Calculated properties

crystal	symmetry	case	theory	remark	result	expt.
CuBa2O3	Immm	-	PBEsol	-	density of electronic states g(E) within roughly 0.4 eV on either side of the Fermi level 0.126 states/eV per atom	-
Na5H4F	R-3m	neutral H self-interstitial, 30-atom supercell	r2SCAN	-	total spin moment m_s of the cell 1 μ_B; maximum site-projected spin moment 0.054 μ_B	-
Cu2Al	P-3m1	(10-10) surface, 7.1 Å film	r2SCAN	doubtful: the cells may differ in a second way, such as a distortion that only some of them made, so their differences needn't come from the stated change	WF 4.45 eV	-
VMgO2	I4_1/amd	Sr incorporated on the Mg sublattice, sublattice concentration 1/8	PBEsol+DMFT	-	largest long-lived d-shell local moment in the paramagnetic state 2.902 μ_B; maximum instantaneous local moment of a d shell 2.983 μ_B	-
SnNi2LaP (100) surface	P4/nmm	slab thickness = 10.6 Å	HSEsol	-	density of electronic states g(E) within roughly 0.2 eV on either side of the Fermi level 0.444 states/eV per atom	-
Zr2Sc2N3	-	(001)-oriented slab, ~11 Å thick, indexed on the ordered crystal's axes, outermost Zr replaced by Sn	PBEsol	-	average nearest-neighbor distance ⟨d_NN⟩ 2.183 Å; out-of-plane distance between the outermost atoms 9.598 Å; substituent–host NN distance in the slab 2.228 Å	-
AuCa2O2Br (11-20) surface	R-3m	slab thickness = 9.4 Å	WC	-	computed min. direct gap 2.487 eV	-
Ru2Co	P-6m2	(11-20) surface, 7.9 Å film	BLYP	doubtful: it includes the strain energy of another functional's geometry	specific surface energy 2.36 J m⁻²	-
NiMg2Br6	C2/m	two-dimensional crystal, 1L	HSE06+D3	-	cleavage energy E_cl 0.15 J m⁻²	-
FeBaSi3	I4mm	neutral Si monovacancy (5-fold site), supercell size: 25 atoms, reference: pure elements	PBEsol	-	E_f 0.68 eV	-
ordered Mg0.25Cd0.75Se	P3m1	neutral Mg monovacancy, 32-atom supercell	r2SCAN	-	total spin moment m_s of the cell 2 μ_B; maximum site-projected spin moment 0.425 μ_B	-
spinel Ni2GeO4	-	P incorporated on the Ge sublattice, sublattice concentration 1/8	DD-RSH-CAM	doubtful: the moment doesn't fit the electron count, so bands are partly filled on this k-mesh	computed max. energy gap near E_F 4.169 eV; computed ε(lowest unoccupied) − ε(highest occupied) 0.000 eV; total spin moment m_s of the cell 32 μ_B; maximum site-projected spin moment 1.837 μ_B	-
Al3Ir2	P-3m1	neutral Al self-interstitial, Al-rich limit, 45-atom supercell	SCAN+rVV10	doubtful: it includes the strain energy of another functional's geometry	E_f -1.42 eV	-
Mn3PtS8	R-3m	sheet, 2 layers	r²SCAN+rVV10	-	cleavage energy E_cl 0.33 J m⁻²	-
MgY2Rh	P4/mmm	-	PBEsol	-	density of electronic states g(E) within roughly 0.4 eV on either side of the Fermi level 0.794 states/eV per atom	-
Ni3IrSc2	R-3m	-	LDA (VWN)	-	computed energy gap 0.00 eV	-
Hf3C2N	P-3m1	-	HSE06	-	density of electronic states g(E) within roughly 0.4 eV on either side of the Fermi level 0.121 states/eV per atom	-
GaNbF6 (001) surface	Fm-3m	slab thickness = 9.0 Å	LDA	-	conduction band minimum below the vacuum level 4.43 eV	-
Zn2Lu	Imma	-	PBEsol	-	formation enthalpy -0.37 eV/atom	-
PtSnS2Te2 (010) surface	Imm2	slab thickness = 7.8 Å	HSE06	-	ionization potential 5.49 eV	-
NbTlNa2O4	I-42m	-	TM	-	energy at which optical absorption first reaches 10 per micrometre 3.568 eV; reflectance R at λ = 589 nm 13.93 %; index of refraction at 589 nm 2.191; imaginary refractive index (589 nm) 0.000; index of refraction at 193 nm 2.130; imaginary refractive index (193 nm) 1.240	-
ordered Zr0.5Ti0.5Fe2Zn20	F-43m	-	PBEsol	-	density of electronic states g(E) within roughly 0.4 eV on either side of the Fermi level 0.316 states/eV per atom; shear modulus (VRH average) 65.74 GPa; VRH-averaged elastic modulus E 165.9 GPa; maximum zone-centre phonon frequency ω_max of the modelled cell 351.4 cm-1; energy of mixing ΔE_mix (reference states: ZrFe2Zn20 and TiFe2Zn20, both in space group Fd-3m) -0.090 meV atom⁻¹; Poisson's ratio (Hill) 0.262	-
AgCaRb2F6	P4/mmm	-	PBEsol	-	lattice parameter along the a axis 4.388 Å; lattice parameter c 8.816 Å	-
Sn2PtSe6	P-31m	neutral Se-on-Sn antisite, 27-atom cell, from the pure elements	rVV10	-	E_f 1.49 eV	-
GaMnGe	P4/nmm	-	HSE06	-	density of electronic states g(E) within roughly 0.4 eV on either side of the Fermi level 0.319 states/eV per atom; spin polarization near E_F -27.18 %; maximum site-projected spin moment 3.428 μ_B	ordered moment = 1.66 μB (Cu2Sb type, for Mn, M(I) site)
NiSr2Ge2 (010) surface	C2/m	slab thickness = 8.6 Å	PBEsol	-	WF 3.18 eV	-
CuUBa2O6 (100) surface	I4/m	slab thickness = 11.4 Å	PBEsol	-	magnetic moment per atom 0.10 μB/atom	-
Au2PdHf	Pmmn	-	optPBE-vdW	-	density of electronic states g(E) within roughly 0.4 eV on either side of the Fermi level 0.415 states/eV per atom	-
ordered PtS0.2Se1.6Te0.2	P3m1	neutral Pt monovacancy (site 5 of 5), 45-atom supercell	rVV10	-	density of electronic states g(E) within roughly 0.4 eV on either side of the Fermi level 0.354 states/eV per atom	-
GeBiTe3	P-31m	two-dimensional crystal, number of layers: 3	r²SCAN+D3(BJ)-ATM	-	computed min. direct gap 0.946 eV	-
Pd2Se3 (0001) surface	R-3c	slab thickness = 8.2 Å	HSE06	doubtful: it includes the strain energy of another functional's geometry	specific surface energy 0.28 J m⁻²	-
Pt3Mo8W	P2/m	neutral Pt monovacancy (next to 12 Mo), supercell size: 24 atoms, reference: pure elements	HSE06	doubtful: it includes the strain energy of another functional's geometry	E_f 4.47 eV	-